{"compound": "O dangling bond singly back-bonded to Ge near the interface of GeO2 on an Ge(110) substrate", "system": "1.6 Å deep in a-GeO2, measured from interface 1", "method": "HSE06", "remark": "one site in one model; shallow levels aren't counted; the defect moves or rebonds away from this site; a nearby site is lower; a lower state of another sort isn't counted; its rebonding leaves an atom further out short of a bond", "equilibrium charge state at EF = E_VBM of Ge [e]": 0.00, "stable defect charge at the n-type limit of the Ge gap (EF = E_CBM) [e]": -1}
{"compound": "a Ge vacancy near the interface of pseudomorphic Ge on Si(001)", "system": "5.1 Å into the Ge from interface 1, at a site bonded to 4 Ge", "method": "HISS", "remark": "one site in one model; shallow levels aren't counted", "equilibrium charge state at EF = E_VBM of Ge [e]": 0.00, "stable defect charge at the n-type limit of the Ge gap (EF = E_CBM) [e]": -2}
{"compound": "missing oxygen atom with 2 added fluorine atoms near the Ge(001)/HfO2 interface", "system": "0.4 Å inside the amorphous HfO2 layer from interface 1, the top (001) Ge face", "method": "TASK", "remark": "one site in one model; shallow levels aren't counted; includes a wider rearrangement of the stack", "equilibrium charge state at EF = E_VBM of Ge [e]": 0.00, "stable defect charge at the n-type limit of the Ge gap (EF = E_CBM) [e]": -2}